## rhombohedral RbScS2 in R-3m, no. 166, 600 K
r2SCAN results
third- to second-order force ratio F_3/F_2 in percent at classical thermal displacements: 27
% of heat-carrying phonon scattering from 4ph processes: 14
tunnelling contribution as a percentage of thermal conductivity: 7

## RbBiF6 in R-3
r2SCAN results
mean force-constant self-term for Rb: 28 N/m
mean force-constant self-term for Bi: 669 N/m
mean force-constant self-term for F: 124 N/m

## trigonal GeSiTe3 in P-31m, no. 162, 300 K
r2SCAN+rVV10 results
median group velocity v_g of the heat carriers in the direction of maximum thermal conductivity: 1.4 km/s
median lifetime of the phonons responsible for heat conduction along the easiest heat-flow direction: 14 ps

## rhombohedral Mn3PdO8 in R-3m, no. 166, 600 K
r2SCAN+U+rVV10 results
third- to second-order force ratio F_3/F_2 in percent at classical thermal displacements: 18
% of heat-carrying phonon scattering from 4ph processes: 7
tunnelling contribution as a percentage of thermal conductivity: 2